Calculated properties

Al3BiAsSb (P3m1), (11-20) surface, 4.3 Å slab / HSE06 / electron affinity: 3.38 eV
HgZnSeTe (R3m), (11-20) surface, 8.8 Å film / PBE / electron affinity: 4.22 eV
O3-type CrNaS<sub>2</sub>, (11-20)-oriented surface, 8.8 Å thick layer / BLYP / electron affinity: 3.67 eV
ordered Cd<sub>0.5</sub>Zn<sub>0.5</sub>Te (No. 31), (100)-oriented surface, 4.5 Å thick layer / r2SCAN / electron affinity: 2.99 eV
BiSbTe<sub>3</sub> (No. 12), isolated sheet, 1-layer slab / r2SCAN+D3(BJ) / electron affinity: 4.17 eV
ordered In<sub>0.5</sub>Ga<sub>0.5</sub>Sb<sub>0.5</sub>As<sub>0.5</sub> (No. 160), (11-20)-oriented surface, 8.8 Å thick layer / PBE / electron affinity: 4.00 eV
ordered Ga<sub>0.25</sub>Al<sub>0.75</sub>P<sub>0.25</sub>As<sub>0.75</sub> (No. 8), (010)-oriented surface, 6.0 Å thick layer / r2SCAN / electron affinity: 4.99 eV
Zn<sub>2</sub>CdSeTe<sub>2</sub> (No. 156), (11-20)-oriented surface, 8.5 Å thick layer / HSE06 / electron affinity: 3.38 eV
GaSe, sheet / revPBE / electron affinity: 3.25 eV
NbGaO<sub>4</sub> (No. 12), (001)-oriented surface, 18.9 Å thick layer / optB88-vdW / electron affinity: 3.94 eV
ordered AlP<sub>0.75</sub>Sb<sub>0.25</sub> (No. 160), (11-20)-oriented surface, 8.0 Å thick layer / r2SCAN / electron affinity: 4.30 eV
MoSSe, P-for-S substitution in a sheet, dopant: P, 12.5% / PBE (remark: doubtful) / electron affinity: 5.48 eV